{"formula": "CaLaBi", "sg": "I4/mmm", "xc": "r²SCAN+rVV10", "plasma frequency ω_p [eV]": 3.49, "root mean square (RMS) electron velocity on the Fermi surface [×10⁵ m/s]": 4.96, "product of resistivity and mean free path [×10⁻¹⁶ Ω m²]": 21.2, "smallest intraband plasma frequency [eV]": 0.85, "maximum plasma frequency [eV]": 4.23, "resistivity–mean free path product along the best axis [×10⁻¹⁶ Ω m²]": 14.5}
{"formula": "tetragonal HoAu₂Si₂", "sg": "I4/mmm", "xc": "r2SCAN", "plasma frequency ω_p [eV]": 4.98, "root mean square (RMS) electron velocity on the Fermi surface [×10⁵ m/s]": 8.39, "product of resistivity and mean free path [×10⁻¹⁶ Ω m²]": 17.6, "smallest intraband plasma frequency [eV]": 4.78, "maximum plasma frequency [eV]": 5.08, "resistivity–mean free path product along the best axis [×10⁻¹⁶ Ω m²]": 16.4}
{"formula": "tetragonal HfMnPt₆", "sg": "P4/mmm", "xc": "r2SCAN", "plasma frequency ω_p [eV]": 4.60, "root mean square (RMS) electron velocity on the Fermi surface [×10⁵ m/s]": 4.33, "product of resistivity and mean free path [×10⁻¹⁶ Ω m²]": 11.4, "smallest intraband plasma frequency [eV]": 4.07, "maximum plasma frequency [eV]": 4.84, "resistivity–mean free path product along the best axis [×10⁻¹⁶ Ω m²]": 10.5}
{"formula": "perovskite CaNiH₃", "xc": "r2SCAN", "plasma frequency ω_p [eV]": 5.26, "root mean square (RMS) electron velocity on the Fermi surface [×10⁵ m/s]": 7.45, "product of resistivity and mean free path [×10⁻¹⁶ Ω m²]": 13.3}
{"formula": "monoclinic Pt₄ZnSi₃", "sg": "Pm", "xc": "r2SCAN", "plasma frequency ω_p [eV]": 4.17, "root mean square (RMS) electron velocity on the Fermi surface [×10⁵ m/s]": 6.88, "product of resistivity and mean free path [×10⁻¹⁶ Ω m²]": 21.2, "smallest intraband plasma frequency [eV]": 3.07, "maximum plasma frequency [eV]": 5.54, "resistivity–mean free path product along the best axis [×10⁻¹⁶ Ω m²]": 14.0}
{"formula": "monoclinic Ba₂Sr₂Ga₃", "sg": "C2/m", "xc": "r2SCAN", "plasma frequency ω_p [eV]": 2.67, "root mean square (RMS) electron velocity on the Fermi surface [×10⁵ m/s]": 3.88, "product of resistivity and mean free path [×10⁻¹⁶ Ω m²]": 29.2, "smallest intraband plasma frequency [eV]": 1.78, "maximum plasma frequency [eV]": 3.61, "resistivity–mean free path product along the best axis [×10⁻¹⁶ Ω m²]": 18.8}
{"formula": "rhombohedral Mg₇In₁₂Sn", "sg": "R3̄", "xc": "r2SCAN", "plasma frequency ω_p [eV]": 5.51, "root mean square (RMS) electron velocity on the Fermi surface [×10⁵ m/s]": 8.25, "product of resistivity and mean free path [×10⁻¹⁶ Ω m²]": 14.2, "smallest intraband plasma frequency [eV]": 5.02, "maximum plasma frequency [eV]": 5.73, "resistivity–mean free path product along the best axis [×10⁻¹⁶ Ω m²]": 13.4}
{"formula": "orthorhombic CaAu₅Zn₂", "sg": "Immm", "xc": "r2SCAN", "plasma frequency ω_p [eV]": 5.58, "root mean square (RMS) electron velocity on the Fermi surface [×10⁵ m/s]": 8.57, "product of resistivity and mean free path [×10⁻¹⁶ Ω m²]": 14.4, "smallest intraband plasma frequency [eV]": 4.57, "maximum plasma frequency [eV]": 6.41, "resistivity–mean free path product along the best axis [×10⁻¹⁶ Ω m²]": 11.1}
{"formula": "La10Sn3As3", "sg": "P-62m", "xc": "r2SCAN", "plasma frequency ω_p [eV]": 1.52, "root mean square (RMS) electron velocity on the Fermi surface [×10⁵ m/s]": 1.92, "product of resistivity and mean free path [×10⁻¹⁶ Ω m²]": 46.0, "smallest intraband plasma frequency [eV]": 1.43, "maximum plasma frequency [eV]": 1.67, "resistivity–mean free path product along the best axis [×10⁻¹⁶ Ω m²]": 39.7}
{"formula": "hexagonal Pr₃MnBi₅", "sg": "P6₃/mcm", "xc": "r²SCAN+rVV10", "plasma frequency ω_p [eV]": 3.34, "root mean square (RMS) electron velocity on the Fermi surface [×10⁵ m/s]": 5.85, "product of resistivity and mean free path [×10⁻¹⁶ Ω m²]": 31.3, "smallest intraband plasma frequency [eV]": 2.21, "maximum plasma frequency [eV]": 4.88, "resistivity–mean free path product along the best axis [×10⁻¹⁶ Ω m²]": 17.1}
{"formula": "trigonal Ca₂Pd₁₂As₇", "sg": "P3̄", "xc": "r2SCAN", "plasma frequency ω_p [eV]": 2.67, "root mean square (RMS) electron velocity on the Fermi surface [×10⁵ m/s]": 2.90, "product of resistivity and mean free path [×10⁻¹⁶ Ω m²]": 21.3, "smallest intraband plasma frequency [eV]": 2.36, "maximum plasma frequency [eV]": 3.20, "resistivity–mean free path product along the best axis [×10⁻¹⁶ Ω m²]": 15.9}
{"formula": "tetragonal SrPt₂Ga₂", "sg": "I4/mmm", "xc": "r2SCAN", "plasma frequency ω_p [eV]": 5.99, "root mean square (RMS) electron velocity on the Fermi surface [×10⁵ m/s]": 7.68, "product of resistivity and mean free path [×10⁻¹⁶ Ω m²]": 11.0, "smallest intraband plasma frequency [eV]": 4.58, "maximum plasma frequency [eV]": 6.59, "resistivity–mean free path product along the best axis [×10⁻¹⁶ Ω m²]": 8.97}